Simulation summary

Si, (N_Si–C_Si) defect complex, charge 0, spin 1/2, about C3v symmetry, nucleus: Si with 4 Si at 2.35 to 2.38 Å, 3.38 Å from the atom with the most spin, mean of 3 alike
functional: PBEsol on HSE06 geometries
remark: sensitive to the k-mesh
net spin on the atom (in its Voronoi cell): 0.028 electrons

4H-SiC, Ti_Si center, 4H polytype, charge -1, spin 1/2, on the quasi-cubic site of Si, about C1 symmetry, nucleus: Si with 4 C at 1.84 to 1.90 Å, 3.18 Å from the atom with the most spin, the lower in isotropic coupling's size of 2 such
functional: DD-PBE0 on HSE06 geometries
remark: not fully relaxed; sensitive to the k-mesh
net spin on the atom (in its Voronoi cell): 0.011 electrons